DFT results

When W2MoS4Te2 (space group Cm) is calculated with rev-vdW-DF2, the mean atomic volume is 20.4 A^3/atom.